{"compound": "Mg3Ni5PdSb3", "space_group": "Imm2, #44", "method": "r2SCAN meta-GGA", "formation enthalpy [eV/atom]": -0.3}
{"compound": "Ta3NbAs4O4", "space_group": "P1, #1", "method": "MACE-MPA-0 (machine-learned potential)", "formation enthalpy [eV/atom]": -1.4}
{"compound": "V5Pt", "space_group": "Cmmm, #65", "method": "GGA-PBEsol", "formation enthalpy [eV/atom]": -0.3}
{"compound": "ZrMoSe3Te", "space_group": "P3m1", "method": "rVV10", "formation enthalpy [eV/atom]": -0.7}
{"compound": "TaVCo2Sb2", "space_group": "P-4m2, #115", "method": "rSCAN", "remark": "doubtful: it includes the strain energy of another functional's geometry", "formation enthalpy [eV/atom]": -0.2}
{"compound": "TiW5Sb2", "space_group": "P-4m2, #115", "method": "MACE-MPA-0 (machine-learned potential)", "formation enthalpy [eV/atom]": 0.3}
{"compound": "NaGaSe2", "space_group": "I-42d, #122", "method": "AM05+SOC", "remark": "doubtful: it includes the strain energy of another functional's geometry", "formation enthalpy [eV/atom]": -0.8}
{"compound": "LuSc3N4", "space_group": "P4/mmm", "method": "r2SCAN meta-GGA", "formation enthalpy [eV/atom]": -2.2}
{"compound": "LiCuGa2Se2S2", "space_group": "C2, #5", "method": "TM", "remark": "doubtful: it includes the strain energy of another functional's geometry", "formation enthalpy [eV/atom]": -0.7}
{"compound": "LuCo4Ga", "space_group": "F-43m", "method": "GGA-PBEsol", "formation enthalpy [eV/atom]": -0.2}
{"compound": "ZrVRu2", "space_group": "P4/mmm, #123", "method": "r2SCAN+SOC", "formation enthalpy [eV/atom]": -0.4}
{"compound": "Ti3VC2Ge2", "space_group": "P3m1, #156", "method": "r2SCAN+rVV10", "formation enthalpy [eV/atom]": -0.8}
{"compound": "PdAu2Sn4", "space_group": "R-3m", "method": "BEEF-vdW", "formation enthalpy [eV/atom]": -0.2}
{"compound": "V3S2Se4", "space_group": "P-3m1", "method": "TM", "remark": "doubtful: it includes the strain energy of another functional's geometry", "formation enthalpy [eV/atom]": -0.8}
{"compound": "Hf2RuRh", "space_group": "P4/mmm, #123", "method": "DFT-LDA", "formation enthalpy [eV/atom]": -0.8}
{"compound": "Ta2IrPtCu2Al2", "space_group": "P-4m2, #115", "method": "r2SCAN+SOC", "remark": "doubtful: it includes the strain energy of another functional's geometry", "formation enthalpy [eV/atom]": -0.5}
{"compound": "Mn3B4", "space_group": "Immm, #71", "method": "MACE-MPA-0 (machine-learned potential)", "formation enthalpy [eV/atom]": -0.5, "lab value": "formation enthalpy = -236.4 kJ/mol (orthorhombic, 298 K)"}
{"compound": "MgH4O2Cl2", "space_group": "C2/m, #12", "method": "DFT-LDA", "remark": "doubtful: it includes the strain energy of another functional's geometry", "formation enthalpy [eV/atom]": -1.6, "lab value": "formation enthalpy = -1.4737 eV/atom (298 K)"}
{"compound": "HfGeAs", "space_group": "P4/nmm, #129", "method": "GGA-PBEsol", "formation enthalpy [eV/atom]": -0.7}
{"compound": "HfZr4Cu", "space_group": "P4/mmm, #123", "method": "r2SCAN meta-GGA", "formation enthalpy [eV/atom]": 0.0}
{"compound": "RbSe", "space_group": "Immm", "method": "DFT-LDA", "remark": "doubtful: it includes the strain energy of another functional's geometry", "formation enthalpy [eV/atom]": -0.9}
{"compound": "HfZr2MoN4", "space_group": "Pmmm, #47", "method": "AM05", "remark": "doubtful: it includes the strain energy of another functional's geometry", "formation enthalpy [eV/atom]": -1.6}
{"compound": "AgSCO3F3", "space_group": "R-3, #148", "method": "rVV10", "formation enthalpy [eV/atom]": -1.3}
{"compound": "Fr2Cs3RbH6", "space_group": "Cm, #8", "method": "r2SCAN+D3(BJ)-ATM+SOC", "formation enthalpy [eV/atom]": -0.3}
{"compound": "LaAu4Pd", "space_group": "F-43m, #216", "method": "PET-MAD-S 1.6 (machine-learned potential)", "formation enthalpy [eV/atom]": -0.5}
{"compound": "Zn2In", "space_group": "Cmcm, #63", "method": "DFT-LDA", "formation enthalpy [eV/atom]": 0.1}
{"compound": "Ba2CuAl2", "space_group": "R-3m, #166", "method": "r2SCAN meta-GGA", "formation enthalpy [eV/atom]": -0.2}
{"compound": "Pt2AgCu5", "space_group": "P4/mmm, #123", "method": "r2SCAN meta-GGA", "formation enthalpy [eV/atom]": -0.1}
{"compound": "ZrV5W2", "space_group": "I4/mmm", "method": "PET-MAD-S 1.6 (machine-learned potential)", "formation enthalpy [eV/atom]": 0.1}
{"compound": "MgZn3Se2STe", "space_group": "Cm, #8", "method": "SCAN", "remark": "doubtful: it includes the strain energy of another functional's geometry", "formation enthalpy [eV/atom]": -0.9}
{"compound": "ZrTi2B6", "space_group": "R-3m, #166", "method": "HSE06 hybrid DFT", "formation enthalpy [eV/atom]": -1.1}
{"compound": "Ca2MoSeO8", "space_group": "I-4", "method": "GGA-PBEsol", "formation enthalpy [eV/atom]": -2.2}